Computed values

TlFeO(CO3) (P2/c, No. 13) by r2SCAN+U → V/N 13.7 Å^3/atom
Fe2TcO5 (P-3c1, No. 165) by r2SCAN+U → V/N 10.4 Å^3/atom
In8GeTe14 (P2221, No. 17) by r2SCAN+rVV10 → V/N 35.6 Å^3/atom
In5C3 (P-3m1, No. 164) by r²SCAN → V/N 21.3 Å^3/atom
CuZnO2 (C2/m, No. 12) by r²SCAN → V/N 10.0 Å^3/atom
LiGdHfO4 (Pbcm, No. 57) by r²SCAN → V/N 13.1 Å^3/atom
Sc3B (P63/mmc, No. 194) by r²SCAN → V/N 21.0 Å^3/atom
BaSnSb2S6 (P-31c) by r²SCAN → V/N 27.2 Å^3/atom
Ti2GaSi (P4/mbm, No. 127) by r²SCAN → V/N 15.4 Å^3/atom
Cd3IrO6 (P21/c) by r²SCAN → V/N 12.4 Å^3/atom
RbCaScS3 (P21/m, No. 11) by r2SCAN+rVV10 → V/N 23.5 Å^3/atom
zinc nitride (P42/nmc, No. 137), non-spin-polarized by r²SCAN → V/N 11.6 Å^3/atom
Li2CdGe (P-3m1, No. 164) by r²SCAN → V/N 18.5 Å^3/atom
AlTiTaO6 (P321) by HSE06 → V/N 10.0 Å^3/atom
NdPd2Sn (Pnma, No. 62), non-spin-polarized by r2SCAN+rVV10 → V/N 20.4 Å^3/atom
YCu3O3 (Pnna) by r²SCAN → V/N 13.4 Å^3/atom
Pt3CTe (R-3, No. 148) by r2SCAN+rVV10 → V/N 16.9 Å^3/atom
W4MnSi2 (P21/m) by r²SCAN → V/N 14.5 Å^3/atom
Sn2MoTe5 (P-1, No. 2) by r2SCAN+rVV10 → V/N 31.6 Å^3/atom
BaY2SnSe6 (Pnnm, No. 58) by r²SCAN → V/N 29.0 Å^3/atom
Ta2Mn3Ge (P63/mmc, No. 194) by r²SCAN → V/N 13.9 Å^3/atom
Cu2ZrO3 (P-1, No. 2) by r²SCAN → V/N 11.2 Å^3/atom
Al2Te2S (Cc, No. 9) by r2SCAN+rVV10 → V/N 28.9 Å^3/atom
KTlBiF6 (Pmmm, No. 47) by HSEsol → V/N 16.0 Å^3/atom